Calculated properties

formula & system & method & remark & Fermi level relative to the conduction band minimum [eV] \\
\hline
chlorine-doped anatase TiO$_2$ (I41/amd), 0.781% O-site substitution, 4.6×10²⁰ cm⁻³ & periodic charge-neutral dopants, lattice of the undoped crystal from r2SCAN, site point group m, no spin-orbit coupling & LAK on r²SCAN geometries & not checked against measurements; another form is close in energy, and other methods may prefer it & 0.197 \\